DFT results

LAK with a full core hole on r2SCAN geometries predicts that an O atom (neighbours Ga at 1.83 Å (which has 5 O), In at 2.11 Å (5 O), In at 2.20 Å (6 O)) in amorphous InGaZnO4 (cooled at 3 K/ps) (defect-free, quenched sample 1, 1 eV broadening, energy scale calibrated to ZnO's measured peak) (remark: not checked against measurements; a learned potential made the glass) has an absolute height of the 1st of 2 peaks in the oxygen K-edge absorption spectrum of 0.89 Mb and a cross section at the 2nd of 2 maxima in the O K-edge NEXAFS of 1.06 Mb.